According to r²SCAN, In8P3As5 [Amm2] (Amm2 order with 54% unlike pairs) has a V/N of 27.4 Å3/atom.
At the GGA-PBE level, tetragonal CaMnIrP₂ [I4̄m2, No. 119] (remark: doubtful: it includes the strain energy of another functional's geometry) shows a ΔHf of -0.80 eV/atom.
At the r²SCAN level, trigonal LiHgCrF₆ [P3̄1c, No. 163] shows a net magnetization of 0.33 μB per atom.
At the GGA-PBEsol level, monoclinic Pt₂CoNi₂Al₅ [C2/m, No. 12] (+1.6% [010] uniaxial strain, lateral dimensions fixed) shows a density of states within about 0.2 eV of the Fermi energy of 0.429 states/eV per atom, an elastic strain energy of 2.939 meV per atom and a uniaxial normal stress (compression negative) of 4.665 GPa.